{"compound": "Pb2SiGe2", "space_group": "Cm", "system": "-1% uniaxial strain along [100]", "method": "r2SCAN", "lattice parameter along the a axis [Å]": 22.44, "unit cell dimension b [Å]": 4.238, "unit-cell parameter c [Å]": 6.232, "density ρ [g/cm^3]": 6.826, "average distance from each atom to its closest neighbor [Å]": 2.535, "min. Ge–1NN distance [Å]": 2.389}
{"compound": "carbon diselenide", "space_group": "P42/mnm, no. 136", "system": "external pressure of 4.5 GPa", "method": "r2SCAN+rVV10", "lattice parameter along the a axis [Å]": 4.932, "unit-cell parameter c [Å]": 5.547, "density ρ [g/cm^3]": 4.183, "average distance from each atom to its closest neighbor [Å]": 1.683, "min. Se–1NN distance [Å]": 1.683, "longest Se–neighbour distance in the first coordination sphere [Å]": 1.683}